{"formula": "Zn2SiO4 glass", "case": "reaction Zn-O + CH3OH → Zn-OCH3 + H-O of one molecule with one Zn-O bond, at one 2.11 Å bond picked as typical, with the attacked Zn bonded to 4 O, and the leaving O to 1 Si and 3 Zn at angles of 83°, 85° and 125° to the bond, in the product", "xc": "r2SCAN+rVV10", "remark": "a learned potential made the glass; other bonds change too", "Zn(attacked)–O(leaving) distance [Å]": 2.63, "distance of the molecule's oxygen atom from the attacked zinc atom [Å]": 1.97, "distance of the transferred hydrogen atom from the molecule's oxygen atom [Å]": 3.18, "separation between the departing oxygen and the hydrogen being transferred [Å]": 1.00}